compound & symmetry & method & ΔEf [eV atom⁻¹] \\
\hline
K2CdPbO4 & P2/m & mBEEF & -1.4 \\